(10-1)-oriented Hf5ZrN6 surface (C2/m, #12) by r²SCAN → γ_surf 1.63 J/m^2
(170)-oriented MgCoGa2 surface (Cmcm, #63), no spin by r²SCAN → γ_surf 1.13 J/m^2